rev-vdW-DF2 predicts that an ordered monolayer of the carboxylic acid C3H6O2 (R-COOH → RCOO* + H*, R = ethyl, H* on a surface anion) on bare rutile SnO2(110) (remark: not checked against measurements; sensitive to the slab's thickness; a small difference, which magnifies errors; at one density or more, not every molecule is bonded to the surface; at one density or more, protons moved, so the layer isn't quite the equation's product) has an energy change per molecule added on taking the packing density from 3.11 to 4.66 per nm² (negative if energy is released) of -0.9 eV.
BEEF-vdW on rev-vdW-DF2 geometries gives an ordered monolayer of the phosphonic acid C12H11O3P (R-PO(OH)2 → RPO3H* + ½ H2, R = biphenyl-4-yl) on unmodified platinum (111) (remark: not checked against measurements; a small difference, which magnifies errors; at one density or more, includes a rearrangement of the surface) an energy change per molecule added on taking the packing density from 4.28 to 5.00 per nm² (negative if energy is released) of 0.8 eV.
r2SCAN+rVV10 on rev-vdW-DF2 geometries predicts that an ordered monolayer of the carboxylic acid C19H38O2 (R-COOH → RCOO* + H*, R = octadecyl, H* on a surface anion) on bare RuO2(110) surface (remark: not checked against measurements; r2SCAN+rVV10's magnetism here may be an artefact; a small difference, which magnifies errors; at one density or more, not every molecule is bonded to the surface; at one density or more, protons moved, so the layer isn't quite the equation's product; at one density or more, without spin, though the layer may be magnetic) has an energy change per molecule added on taking the packing density from 3.40 to 5.10 per nm² (negative if energy is released) of -2.1 eV.
BEEF-vdW on rev-vdW-DF2 geometries gives an ordered monolayer of the phosphonic acid C18H39O3P (R-PO(OH)2 → RPO3H* + H*, R = octadecyl, H* on a surface anion) on bare α-Al2O3(1-102) (remark: not checked against measurements; a small difference, which magnifies errors; at one density or more, protons moved, so the layer isn't quite the equation's product) an energy change per molecule added on taking the packing density from 2.74 to 4.11 per nm² (negative if energy is released) of -4.2 eV.
BEEF-vdW on rev-vdW-DF2 geometries predicts that an ordered monolayer of the thiol C6H5F9S (R-SH → RS* + H*, R = 1H,1H,2H,2H-perfluorohexyl, H* on a surface anion) on ZrO2(-111) (monoclinic, clean surface) (remark: not checked against measurements; a small difference, which magnifies errors; at one density or more, protons moved, so the layer isn't quite the equation's product) has an energy change per molecule added on taking the packing density from 2.25 to 3.38 per nm² (negative if energy is released) of -1.0 eV.
BEEF-vdW on rev-vdW-DF2 geometries gives an ordered monolayer of the carboxylic acid C9H18O2 (R-COOH → RCOO* + ½ H2, R = octyl) on unmodified rhodium (111) (remark: not checked against measurements; a small difference, which magnifies errors) an energy change per molecule added on taking the packing density from 4.02 to 4.60 per nm² (negative if energy is released) of -0.3 eV and an energy change per molecule added on taking the packing density from 4.60 to 5.36 per nm² (negative if energy is released) of -1.7 eV.
r2SCAN+rVV10 on rev-vdW-DF2 geometries predicts that an ordered monolayer of the thiol C10H5F17S (R-SH → RS* + ½ H2, R = 1H,1H,2H,2H-perfluorodecyl) on bare Ni(111) (remark: not checked against measurements; a small difference, which magnifies errors) has an energy change per molecule added on taking the packing density from 2.40 to 2.75 per nm² (negative if energy is released) of -1.9 eV and an energy change per molecule added on taking the packing density from 2.75 to 3.21 per nm² (negative if energy is released) of -4.0 eV.
optB88-vdW on rev-vdW-DF2 geometries predicts that an ordered monolayer of the phosphonic acid C8H19O3P (R-PO(OH)2 → RPO3H* + H*, R = octyl, H* on a surface anion) on bare tetragonal SrTiO3(001), TiO2-ended (remark: not checked against measurements; a small difference, which magnifies errors) has an energy change per molecule added on taking the packing density from 2.20 to 3.30 per nm² (negative if energy is released) of -4.6 eV.